Formula, Space group, System, Functional, Remark, Density of states within about 0.4 eV of the Fermi level [states/eV per atom]
SnGe13C2, "Cm, #8", "neutral missing Ge atom (v_{Ge}) (site 13 of 13), 48-atom cell", HSE06 hybrid DFT, doubtful: a label or description may not fit the structure that was computed, 0.142
SrMgPdSi2, I-4m2, "neutral Pd-on-Si antisite, 25-atom cell", r2SCAN meta-GGA, -, 0.365
Cu3Ga, Pm-3m, -, HSE06 hybrid DFT, -, 0.236
Ti4Nb4Rh, I4/mmm, -, SOGGA, -, 1.361